DFT results

At the RPBE level, Cl solute at the Σ7(0001) twist GB in hcp Ru (0.75 solute atoms per nm²) (remark: the same calculation in r2SCAN missed its lab check) shows a segregation energy at the most favorable segregation site, referenced to the lowest-energy bulk Ru site (negative means segregation is favorable) of -1.17 eV.